r2SCAN+U+rVV10 predicts that copper titanium fluoride (CuTiF6) [P-1] has a density ρ of 3.89 g/cc and a ΔE vs. competing phases of -25 meV/atom.
DFT (r2SCAN) predicts that Ba3NbO6 [P1] (remark: the magnetic order is undecided) has a net magnetic moment μ of 0.10 Bohr magnetons per atom.